Computed values

Q: What does DFT (r2SCAN) give for a $\mathrm{V_{Zr}}^{0}$ center (next to 3 Al, 12 Ni and 1 Zr) in monoclinic Zr$_3$Ni$_8$Al (Cm, No. 8) (calculated in a cell of 36 atoms)?
A: The near-Fermi-level density of states (DOS, window half-width ≈ 0.4 eV) is 0.749 states/eV per atom.